DFT results

MS0 run on C3Hf2Ta [#164] finished: mean atomic volume = 12 Å3/atom
HSE06 hybrid DFT run on iridium monoboride (IrB) [#109] finished: mean atomic volume = 10 Å3/atom